Computed values

Li$_{2}$GeO$_{3}$ in Cmc2$_{1}$, small hole polaron
functional: DFT (r2SCAN)
self-trapping energy: 0.90 eV
level energy relative to the VBM (E − E$_{VBM}$): 2.36 eV
lattice distortion energy: 1.46 eV
hopping barrier: 0.23 eV

bixbyite In$_{2}$O$_{3}$, H–vacancy complex (H$_\text{i}$–V$_\text{O}$)
functional: DFT (r2SCAN)
remark: the atom fills the vacancy
(+3/+1) CTL above the VBM: 1.18 eV

ordered Hg$_{0.5}$Cd$_{0.5}$Te in P$\bar{4}$m2, interstitial Cd diffusion, ion charge: 2, path: the easiest that leads in all three directions
functional: r2SCAN+rVV10 on a learned potential's paths
3D migration barrier: 0.51 eV

BiScS$_{3}$ in P2$_{1}$/m, Bi interstitial (Bi$_\text{i}$)
functional: hybrid DFT (HSE06)
remark: further charges may be stable
(+3/+2) CTL above the VBM: 1.68 eV
(+3/+2) CTL below the CBM: 0.13 eV
(+2/+1) CTL above the VBM: 1.76 eV
(+2/+1) CTL below the CBM: 0.06 eV
(+1/0) CTL above the VBM: 1.80 eV
donor ionization energy (+1/0): 0.01 eV